CoPt$_3$ intermetallic in I4/mmm by PBEsol → lowest q = 0 optical phonon frequency ν$_{opt}$ (minus sign if imaginary) 108.3 cm-1
SrPdCu$_4$ intermetallic in P-6m2, (0001) biaxial strain, ε = +1.5% by N12 (remark: doubtful: the k-mesh, or the interpolation on it, may be too coarse) → near-Fermi-level density of states (DOS, window half-width ≈ 0.2 eV) 0.311 states/eV per atom